[PET-OMAD-S (machine-learned potential)] rock-salt MgTe: longitudinal sound velocity v_l (polycrystalline) = 4.372 km s⁻¹, shear sound speed (polycrystalline) = 2.509 km s⁻¹, elastic-constant Debye temperature T_D = 281.0 K